Simulation summary

C₂H₂N₂S₂ (space group No. 61), pressurized to 3 GPa by HSE06+D3(BJ) (remark: doubtful: the cells may differ in a second way, such as a distortion that only some of them made, so their differences needn't come from the stated change; without LO-TO splitting) -> top optical phonon 3237 cm-1
Mg3BN3 (space group P4/mmm) by WC (remark: without LO-TO splitting) -> top optical phonon 1746 cm-1
Mn₅RuFe₄ (space group No. 123) by SevenNet-l3i5 (machine-learned potential) (remark: doubtful: it relaxed to a cell whose proportions differ from the given one's by over 8%; without LO-TO splitting) -> top optical phonon 368 cm-1
Ca₂Pt₆Si (space group No. 12) by DFT (PBEsol) (remark: without LO-TO splitting) -> top optical phonon 419 cm-1
AgFeIr₂ (space group No. 225) by PET-OMat-S (machine-learned potential) (remark: without LO-TO splitting) -> top optical phonon 208 cm-1
β-brass (CuZn) (space group Pm-3m), +1.5% biaxial strain in the (111) plane by DFT (PBEsol) (remark: without LO-TO splitting) -> top optical phonon 218 cm-1
La₂Rh₄FeSb₃ (space group No. 115) by DFT (PBEsol) (remark: without LO-TO splitting) -> top optical phonon 247 cm-1
Ca₃Au₂Hg₂Sb₄ (space group No. 164) by MACE-MPA-0 (machine-learned potential) (remark: without LO-TO splitting) -> top optical phonon 158 cm-1
Mn₂NiSn (space group No. 123) by HSE06 hybrid DFT (remark: without LO-TO splitting) -> top optical phonon 227 cm-1
Rh₂Co₈Ni (space group No. 12) by PET-OMat-S (machine-learned potential) (remark: without LO-TO splitting) -> top optical phonon 243 cm-1
CoNiGeSi (space group No. 6) by MACE-MPA-0 (machine-learned potential) (remark: without LO-TO splitting) -> top optical phonon 361 cm-1
In₃AlN₂Sb₂ (space group No. 38) by PET-OMat-S (machine-learned potential) (remark: without LO-TO splitting) -> top optical phonon 565 cm-1
FePdAl₂ (space group No. 123), using the FeNiAl₂ cell parameters by DFT (PBEsol) (remark: without LO-TO splitting) -> top optical phonon 500 cm-1
hexagonal La2O2S (space group P-3m1), +4.5% biaxial strain in the (0001) plane, other dimensions held by DFT-LDA (remark: without LO-TO splitting) -> top optical phonon 418 cm-1
Hg₅ZnSe₃Te₃ (space group No. 156) by PET-MAD-S 1.6 (machine-learned potential) (remark: without LO-TO splitting) -> top optical phonon 210 cm-1
HfTaMo₂O₈ (space group No. 12) by PET-OMat-S (machine-learned potential) (remark: without LO-TO splitting) -> top optical phonon 766 cm-1